DFT results

epsilon-AuSn₂, structure optimized with r2SCAN, axes chosen so that c > b > a / HSE06 + Boltzmann transport with a constant relaxation time (remark: the same calculation in r2SCAN missed its lab check on Hall coefficients for a constant mean free path; the mean Hall coefficient's sign depends on the scattering that is assumed) / low-field ordinary Hall constant at 295 K for a field applied along the a direction (positive if hole-like): 0.758 ×10⁻¹⁰ m³/C / ordinary RH (B ∥ b, B → 0, 295 K): -1.85 ×10⁻¹⁰ m³/C / ordinary weak-field Hall coefficient at 295 K with the field along the c axis (negative for electron-like carriers): -14.5 ×10⁻¹⁰ m³/C / orientation-averaged normal Hall coefficient at 295 K (low field, negative for n-type conduction): -5.20 ×10⁻¹⁰ m³/C
amorphous In-Ga oxide (In:Ga = 3:1), O atom (bonded to 3 In and 1 Ga; 3.02 Å from the defect) at an O vacancy (charge 0; the missing O was bonded to 3 In and 1 Ga; nearest metals In at 1.9 Å, In at 2.2 Å, In at 2.5 Å, Ga at 3.1 Å and Ga at 3.5 Å) / r2SCAN (remark: such values missed their lab check; a learned potential made the glass; it may ionize in a larger cell; includes a lasting rearrangement of the glass) / ¹⁷O quadrupolar coupling constant C_Q: -2.86 MHz / asymmetry parameter η of the electric field gradient tensor: 0.75
cubic diamond (C), substitutional F (F(C)), spin magnetic moments of 1 and 0 μB in charge states +2 and +1, respectively / HSE06 (remark: may be a broken-symmetry spin state; such energies were too low in their lab check) / vertical transition energy for radiative electron capture, initial charge state +2: 4.93 eV / vertical photoionisation energy for electron release from charge state +1: 5.25 eV / vertical absorption energy for exciting a valence band electron to the defect at charge +2: 0.37 eV
beta-Ga2O3 in C2/m, Pt on Ga's site, on the Ga site with 6 O neighbours at a mean 2.00 Å, net spin 0 μB at charge +1 and 1 μB at charge 0 / HISS (remark: the host also self-traps holes; such values missed their lab check) / Eem^vert (h⁺ capture, initial q = 0): 2.33 eV